compound & symmetry & method & remark & magnetic moment per atom [μ_B/atom] & expt. \\
\hline
Cs3RbAu4 & P63/mmc & DFT (r2SCAN) & - & 0.00 & - \\
LaNbSe$_{5}$V$_{2}$ & Cmcm, no. 63 & r2SCAN+rVV10 & - & 0.00 & - \\
Th2TiWN6 & R3 & DFT (r2SCAN) & - & 0.00 & - \\
copper magnesium vanadium oxide (CuMgV2O6) & P1, #1 & r2SCAN+U & - & 0.10 & - \\
Fe$_{2}$O$_{6}$U & P$\bar{3}$1m, no. 162 & r2SCAN+U & - & 0.00 & - \\
MnTe$_{2}$Ti & Pbcn, no. 60 & r2SCAN+rVV10 & - & 0.00 & - \\
AlGa$_{2}$InO$_{6}$ & C2/c, no. 15 & DFT (r2SCAN) & - & 0.00 & - \\
EuS$_{6}$Ta$_{2}$ & Pbcn, no. 60 & DFT (r2SCAN) & - & 0.78 & - \\
Au$_{2}$S$_{4}$Sc$_{2}$Sn & Pm, no. 6 & r2SCAN+rVV10 & - & 0.00 & - \\
Fe$_{2}$Li$_{5}$N$_{4}$ & I222, no. 23 & DFT (r2SCAN) & - & 0.00 & - \\
Na3Ni2O6 & C2/m & DFT (r2SCAN) & - & 0.09 & - \\
Cr$_{2}$O$_{5}$V & P2/c, no. 13 & r2SCAN+U & - & 0.00 & - \\
Pt$_{2}$ScTh & Fm$\bar{3}$m, no. 225 & DFT (r2SCAN) & - & 0.00 & - \\
Ba$_{3}$K$_{2}$O$_{13}$Re$_{2}$Ta$_{2}$ & Cmcm, no. 63 & DFT (r2SCAN) & - & 0.00 & - \\
CsLi$_{3}$S$_{4}$Ti & P$\bar{4}$3m, no. 215 & HSEsol & - & 0.00 & - \\
N$_{2}$TaTi$_{2}$ & I4/mmm, no. 139 & DFT (r2SCAN) & - & 0.00 & - \\
AlN$_{2}$Ti & R$\bar{3}$m, no. 166 & DFT (r2SCAN) & - & 0.00 & - \\
P$_{2}$PtTi$_{3}$ & P$\bar{4}$m2, no. 115 & r2SCAN+rVV10 & - & 0.00 & - \\
S$_{5}$V$_{2}$Zr & C2/m, no. 12 & r2SCAN+rVV10 & the magnetic order is undecided & 0.49 & - \\
O$_{6}$RuY$_{2}$ & P2$_{1}$2$_{1}$2$_{1}$, no. 19 & DFT (r2SCAN) & - & 0.00 & - \\
NPTi$_{2}$ & P6$_{3}$/mmc, no. 194 & r2SCAN+rVV10 & - & 0.00 & - \\
NbSnTi$_{2}$ & P4$_{2}$/mmc, no. 131 & DFT (r2SCAN) & the magnetic order is undecided & 0.45 & - \\
rutile CrO2 & P42/mnm & DFT (r2SCAN) & - & 0.67 & saturation moment per atom = 0.67 μB (rutile, 0 K) \\
Mg$_{5}$Si & P$\bar{6}$2m, no. 189 & DFT (r2SCAN) & - & 0.00 & - \\
BaGeO$_{2}$ & P$\bar{1}$, no. 2 & DFT (r2SCAN) & - & 0.00 & - \\
BiGaO$_{3}$ & Cm, no. 8 & optB86b-vdW & - & 0.00 & - \\
O$_{2}$S & Aea2, no. 41 & r2SCAN+U+rVV10 & - & 0.00 & - \\
AgBa$_{2}$O$_{5}$Sb & Cmmm, no. 65 & DFT (r2SCAN) & - & 0.00 & - \\
GeO$_{6}$RuTi & P2$_{1}$, no. 4 & DFT (r2SCAN) & - & 0.00 & - \\
MgMn$_{2}$Pd$_{3}$ & C2/m, no. 12 & DFT (r2SCAN) & - & 0.00 & - \\
CaMn$_{3}$O$_{4}$ & I$\bar{4}$2m, no. 121 & DFT (r2SCAN) & - & 0.00 & - \\
GeHfMn & P$\bar{6}$2m, no. 189 & DFT (r2SCAN) & - & 0.94 & - \\